DFT results

β-Si3N4(0001) with 6.0 NH2 and 6.0 NH per nm², band of the Si-N stretch of NH2 bonded to Si (mixed with the motion of the slab's own bonds; one mode per cell) at the reacting site before the step N-H* + SiCl4 → N-SiCl3* + HCl, 1.5 nm² cell | r²SCAN+rVV10 | average length of the bonds undergoing the stretching vibration 1.728 Å | Cartesian harmonic force constant k coupling the two atoms along their bond 20.2 eV/Å² | portion of the band attributable to the stated motion 79 %
polar orthorhombic (Pca21) Hf0.5Zr0.5O2, (101) film at +2% biaxial strain, one quasi-random Hf16Zr16O64 cell, uniform polarization reversal through the tetragonal structure | PBEsol (remark: not checked against measurements; the tetragonal structure is distorted) | ferroelectric switching barrier 41.3 meV per formula unit | switched charge density along c divided by two (Ps) 48.8 μC/cm²
AlH(CH3)2 adsorbed on Al-terminated RuAl(100) precovered with 5.6 Cl per nm², 1.07 nm² cell | RPBE//rev-vdW-DF2 (remark: the same calculation in rev-vdW-DF2 missed its lab check on clean surfaces; the search may have missed a lower arrangement of the layer) | ΔE_ads (negative for stable adsorption) -1.01 eV | adsorption energy relative to that on the clean surface (positive = destabilized) 0.27 eV
m-hafnium oxide, v_O–S_O, charge +1, spin 1/2, on the O site with 3 Hf at a mean 2.08 Å and the O site with 3 Hf at a mean 2.08 Å, about C1 symmetry, nucleus: Hf with 6 O at 2.03 to 2.24 Å and 1 S at 3.24 Å, 3.43 Å from the atom with the most spin | r²SCAN on HSE06 geometries | spin density integrated over the atom's Voronoi cell 0.215 electrons